W2MoTe4Se2 (P3m1, No. 156) was studied in r2SCAN and r2SCAN+rVV10, where its clamped-ion dielectric permittivity ε(∞) equals 13.4, its ionic dielectric constant equals 0.65, its RI equals 3.66, its linear birefringence equals 1.552, its sub-bandgap reflectance equals 0.326 and its electronic polarisability equals 42.6 Å³ per formula unit. Within r2SCAN meta-GGA, calcium metastannate (CaSnO3) (Pnma, No. 62) is found to have an rms deviation of oxygen atoms from their equilibrium positions along one axis at 0 K of 5.7 pm, an rms deviation of oxygen atoms from their equilibrium positions along one axis at 300 K of 8.1 pm, an rms deviation of calcium atoms from their equilibrium positions along one axis at 0 K of 4.8 pm, an rms deviation of calcium atoms from their equilibrium positions along one axis at 300 K of 8.0 pm, an rms deviation of tin atoms from their equilibrium positions along one axis at 0 K of 2.9 pm and an rms deviation of tin atoms from their equilibrium positions along one axis at 300 K of 5.3 pm.